HISS predicts that the fluorine-on-oxygen substitutional defect in amorphous indium-gallium-zinc oxide (In:Ga:Zn molar ratio of 1:4:1) (remark: a learned potential made the glass; not checked against measurements; some of the neutral vacancies are shallow in r2SCAN, and may ionise in a larger cell) has a standard deviation over sites of the Fermi level, counted upwards from the conduction band minimum, at which the ion takes two electrons and parts into a neutral O vacancy and a distant ion (charge +1) of 0.33 eV.

HSE06 (relaxed in HSE06) gives Cl-doped amorphous In-Zn-O (one Cl_O, In:Zn = 1:5) (remark: a learned potential made the glass; not checked against measurements; the sites that gave a value needn't be typical; some of the neutral vacancies are shallow in r2SCAN, and may ionise in a larger cell) a standard deviation over sites of the Fermi level, counted upwards from the conduction band minimum, at which the ion takes two electrons and parts into a neutral O vacancy and a distant ion (charge +1) of 0.27 eV.

r2SCAN gives Cl on O's site in amorphous In-Ga oxide (In:Ga = 1:2) (remark: a learned potential made the glass; not checked against measurements) a standard deviation over sites of the Fermi level, counted upwards from the conduction band minimum, at which the ion takes two electrons and parts into a neutral O vacancy and a distant ion (charge +1) of 0.38 eV.